Task: estimate the r²SCAN result for the (010) surface of PtPdSi₂ (space group P2₁/m) (7.1 Å thin film).
Answer: surface energy 1.54 J/m²

Task: estimate the MACE-MPA-0 (machine-learned potential) result for the (010) surface of TlGaO2 (space group Ima2) (12.0 Å film).
Answer: surface energy 0.63 J/m²